Within r2SCAN+U, FePd2F8 (space group C2/m, #12) is found to have a total magnetic moment per atom of 0.00 Bohr magnetons per atom.

Within r²SCAN, Zr5Ir (space group C2/m, #12) is found to have an electronic DOS at the Fermi energy of 1.13 per eV per atom.

Rb3Bi3ZrS8 (space group R-3m, #166) was studied in HSE06, where its calculated VBM–CBM gap equals 2.45 eV.

KBa4Sb3O12 (space group Im-3m) was studied in r2SCAN + SOC, where its split-off energy Δ_so equals 0.018 eV, its valence-band spin-splitting energy equals 0.00 meV, its valence-band spin-splitting coefficient α equals 0.00 eV Å, its energy separation of the spin-split conduction bands equals 0.00 meV and its spin-splitting parameter α of the conduction band equals 0.00 eV Å.

Li2NiMnTi2O8 (space group C2/m, #12) was studied in r2SCAN+U, where its electron effective mass at 2° from [10−1] equals 1.1 m₀, its electron m* (∥ b) equals 2.9 m₀ and its electron effective mass at 22° from the normal to the ab plane equals 3.4 m₀.

C12H18N4O6 (space group P2_1/c, #14) was studied in r2SCAN+rVV10, where its calculated E_g^dir equals 2.42 eV.

SrGa12O19 (space group P6_3mc, #186) was studied in r²SCAN, where its heat of formation equals -2.17 eV atom⁻¹.

Ca3PtN (space group Pnma) was studied in r²SCAN, where its stiffness coefficient c11 equals 94.3 GPa, its stiffness coefficient c12 equals 38.4 GPa, its stiffness coefficient c13 equals 51.3 GPa, its stiffness coefficient c22 equals 120 GPa, its stiffness coefficient c23 equals 43.1 GPa and its stiffness coefficient c33 equals 105 GPa.

Within r2SCAN+rVV10, CsPd2Te3 (space group P-3m1, #164) is found to have a heat of formation of -0.63 eV atom⁻¹.

Within r²SCAN, Pr2InGe2 (space group P4/mbm, #127) is found to have an electronic DOS at the Fermi energy of 0.41 per eV per atom.

Within r²SCAN, Zr2TaC3 (space group I4/mmm, #139) is found to have a spectral position of the reflectivity minimum of 720 nm and a reflectance at the dip of 30 %.

MgPd2Ga2 (space group P4/mbm, #127) was studied in r²SCAN, where its real part ε_1 of the complex permittivity for 633 nm light equals -5.9 and its dielectric loss factor ε″ at 633 nm wavelength equals 26.